First-principles data

At the HSE06 level, Zn4TeSe3 [P-43m] shows an electronic part of the relative permittivity (ε_el) of 6.39, a refractive index (RI) of 2.53, a birefringence Δn of 0.000, a normal-incidence reflectance below the band gap of 0.188 and a high-frequency polarizability α_∞ of 29.2 Å³ per formula unit. At the HSE06 level, Cs2KMoF6 [Fm-3m] shows an electronic part of the relative permittivity (ε_el) of 2.24, a refractive index (RI) of 1.50, a birefringence Δn of 0.000, a normal-incidence reflectance below the band gap of 0.039 and a high-frequency polarizability α_∞ of 13.7 Å³ per formula unit. At the HSE06 level, EuHCl [P4/nmm] shows an electronic part of the relative permittivity (ε_el) of 3.96, a refractive index (RI) of 1.99, a birefringence Δn of 0.026, a normal-incidence reflectance below the band gap of 0.110 and a high-frequency polarizability α_∞ of 6.61 Å³ per formula unit. At the r2SCAN level, CaIr2P2 [P3221] shows an electronic part of the relative permittivity (ε_el) of 29.0, an ionic contribution to the dielectric constant of 15.7, a refractive index (RI) of 5.39, a birefringence Δn of 0.584, a normal-incidence reflectance below the band gap of 0.472 and a high-frequency polarizability α_∞ of 19.2 Å³ per formula unit. According to r²SCAN and r²SCAN+rVV10, PbZrO3 [R-3] has an electronic part of the relative permittivity (ε_el) of 4.84, an ionic contribution to the dielectric constant of 13.3, a refractive index (RI) of 2.20, a birefringence Δn of 0.110, a normal-incidence reflectance below the band gap of 0.141 and a high-frequency polarizability α_∞ of 11.0 Å³ per formula unit. In experiments on PbZrO3 (Pbam), the electronic permittivity is 4.8 and the refractive index is 2.2 (at 589 nm, greatest principal value). According to r²SCAN+U and HSE06, wolframite-type MnMoO4 [P2/c] has an electronic part of the relative permittivity (ε_el) of 5.53, an ionic contribution to the dielectric constant of 11.2, a refractive index (RI) of 2.35, a birefringence Δn of 0.223, a normal-incidence reflectance below the band gap of 0.162 and a high-frequency polarizability α_∞ of 9.85 Å³ per formula unit. Experimentally, MnMoO4 (C2/m) has a refractive index of 2.11 (mean index, strongly birefringent). At the HSE06 level, Rb2Ti6O13 [C2/m] shows an electronic part of the relative permittivity (ε_el) of 4.41, a refractive index (RI) of 2.10, a birefringence Δn of 0.197, a normal-incidence reflectance below the band gap of 0.126 and a high-frequency polarizability α_∞ of 34.7 Å³ per formula unit. According to HSE06, LiBrO4·3H2O [P6_3mc] has an electronic part of the relative permittivity (ε_el) of 2.39, a refractive index (RI) of 1.55, a birefringence Δn of 0.053, a normal-incidence reflectance below the band gap of 0.046 and a high-frequency polarizability α_∞ of 10.4 Å³ per formula unit. At the r2SCAN level, Sr3Pd2O6 [C2/c] shows an electronic part of the relative permittivity (ε_el) of 5.19, an ionic contribution to the dielectric constant of 7.40, a refractive index (RI) of 2.28, a birefringence Δn of 0.410, a normal-incidence reflectance below the band gap of 0.152 and a high-frequency polarizability α_∞ of 21.6 Å³ per formula unit. According to HSE06, LaNiBi [F-43m] has an electronic part of the relative permittivity (ε_el) of 18.1, a refractive index (RI) of 4.25, a birefringence Δn of 0.000, a normal-incidence reflectance below the band gap of 0.383 and a high-frequency polarizability α_∞ of 15.3 Å³ per formula unit. According to r²SCAN and r²SCAN+rVV10, Cd2TeSe [R3m] has an electronic part of the relative permittivity (ε_el) of 7.20, an ionic contribution to the dielectric constant of 3.30, a refractive index (RI) of 2.68, a birefringence Δn of 0.002, a normal-incidence reflectance below the band gap of 0.209 and a high-frequency polarizability α_∞ of 20.2 Å³ per formula unit. At the r²SCAN+U and HSE06 level, K4Fe3F12 [C2/m] (remark: has imaginary modes) shows an electronic part of the relative permittivity (ε_el) of 2.26, a refractive index (RI) of 1.50, a birefringence Δn of 0.020, a normal-incidence reflectance below the band gap of 0.040, a high-frequency polarizability α_∞ of 18.8 Å³ per formula unit and a highest longitudinal-optic (LO) polar mode frequency of 588 cm^-1. At the HSE06 level, VCoGe [F-43m] shows an electronic part of the relative permittivity (ε_el) of 22.5, a refractive index (RI) of 4.74, a birefringence Δn of 0.000, a normal-incidence reflectance below the band gap of 0.425 and a high-frequency polarizability α_∞ of 8.57 Å³ per formula unit. According to HSE06, HgZnS2 [P-4m2] has an electronic part of the relative permittivity (ε_el) of 6.31, a refractive index (RI) of 2.51, a birefringence Δn of 0.022, a normal-incidence reflectance below the band gap of 0.185 and a high-frequency polarizability α_∞ of 13.8 Å³ per formula unit. At the HSE06 level, K2S2O6 [P321] shows an electronic part of the relative permittivity (ε_el) of 2.15, a refractive index (RI) of 1.47, a birefringence Δn of 0.059, a normal-incidence reflectance below the band gap of 0.036 and a high-frequency polarizability α_∞ of 11.5 Å³ per formula unit. In experiments on it, the refractive index is 1.455 (trigonal). At the r²SCAN and HSE06 level, pyrochlore Sm2Tc2O7 shows an electronic part of the relative permittivity (ε_el) of 5.31, an ionic contribution to the dielectric constant of 15.1, a refractive index (RI) of 2.31, a birefringence Δn of 0.000, a normal-incidence reflectance below the band gap of 0.156 and a high-frequency polarizability α_∞ of 19.6 Å³ per formula unit.